Computed values

We ran r2SCAN meta-GGA on the Co-F complex formed by replacing two Cu atoms with one Co and one F in copper (Cu) in Fm-3m (2.09 Å pair in a 108-site cell, parent sites 2.53 Å apart, 4 host atoms common to both first shells) and found that its minimum F-Cu distance is 2.31 angstrom and its off-center displacement of F is 0.47 angstrom.